Formula  Symmetry  Case  Functional  Remark  α$_{SOC}$(589 nm) [per μm]
LaCuOTe  P4/nmm  gap: HSE06, wavelength: 589, thickness: 500  r2SCAN with spin-orbit coupling, by independent particles and with the shift to HSE06's gap  rough  0.2